Calculated properties

At the r²SCAN level, α-thorium disilicide shows a real permittivity ε′ at 633 nm of -14 and an imaginary part of the dielectric function at 633 nm of 17. At the r²SCAN level, SrNiGaGe2 (I-4m2) shows a real permittivity ε′ at 633 nm of -1.4 and an imaginary part of the dielectric function at 633 nm of 22. At the r²SCAN level, Ta2Co2RuIrZn2 (P-4m2) shows a real permittivity ε′ at 633 nm of 14 and an imaginary part of the dielectric function at 633 nm of 20. According to r²SCAN, UPTe (I4/mmm) has a real permittivity ε′ at 633 nm of 4.8 and an imaginary part of the dielectric function at 633 nm of 14. According to r²SCAN, intermetallic TiFe2Co (F-43m) has a real permittivity ε′ at 633 nm of 8.4 and an imaginary part of the dielectric function at 633 nm of 26. At the r2SCAN+rVV10 level, CuAsS (R-3m) shows a real permittivity ε′ at 633 nm of 2.0 and an imaginary part of the dielectric function at 633 nm of 3.1. At the r²SCAN level, intermetallic Ti5IrZn4 (P4/mmm) shows a real permittivity ε′ at 633 nm of -1.4 and an imaginary part of the dielectric function at 633 nm of 23. At the r²SCAN level, Ni3InTe2 (nickel indium telluride) (I4/mmm) shows a real permittivity ε′ at 633 nm of 1.5 and an imaginary part of the dielectric function at 633 nm of 19. According to r²SCAN, Cr2As (chromium arsenide) (P4/nmm) has a real permittivity ε′ at 633 nm of 5.5 and an imaginary part of the dielectric function at 633 nm of 12. According to r²SCAN, intermetallic YScAg (I4mm) has a real permittivity ε′ at 633 nm of 1.5 and an imaginary part of the dielectric function at 633 nm of 18. At the r²SCAN level, intermetallic La2Pd5Zn2 (P4/mmm) shows a real permittivity ε′ at 633 nm of -0.83 and an imaginary part of the dielectric function at 633 nm of 13. At the r²SCAN level, intermetallic Sc4Cu2Ga5 (P2/m) shows a real permittivity ε′ at 633 nm of -1.6 and an imaginary part of the dielectric function at 633 nm of 16. According to r²SCAN, Y4RhS3 (yttrium rhodium sulfide) (Cmmm) has a real permittivity ε′ at 633 nm of 5.6 and an imaginary part of the dielectric function at 633 nm of 5.2. According to r²SCAN, Ca2Pt4InSi3 (P-4m2) has a real permittivity ε′ at 633 nm of -9.0 and an imaginary part of the dielectric function at 633 nm of 14. At the r²SCAN level, intermetallic Mg3RuRh2Ga3 (P-62m) shows a real permittivity ε′ at 633 nm of -3.7 and an imaginary part of the dielectric function at 633 nm of 17. According to r²SCAN, intermetallic Sr2Mg6Zn (C2/m) has a real permittivity ε′ at 633 nm of -15 and an imaginary part of the dielectric function at 633 nm of 11.